r2SCAN on HSE06 geometries gives magnesium in an interstitial position in Si-I (+1 charge state, S = 1/2, nearly tetrahedral (Td) symmetry) (remark: probably depends on the cell's size; sensitive to the k-mesh) a net spin on all the Mg atoms of 0.10 electrons and a net spin on all the Si atoms of 0.90 electrons.
PBEsol on HSE06 geometries gives substitutional titanium on the magnesium site next to substitutional nitrogen on the oxygen site in rock-salt MgO (charge: 0 e, electron spin: 1/2, point group: ~C4v) a net spin on all the Mg atoms of 0.03 electrons, a net spin on all the N atoms of -0.03 electrons, a net spin on all the O atoms of 0.14 electrons and a net spin on all the Ti atoms of 0.86 electrons.